Calculated properties

inverse Heusler Fe$_{2}$CoGa, (111) face by r²SCAN => surface energy 2.19 J/m2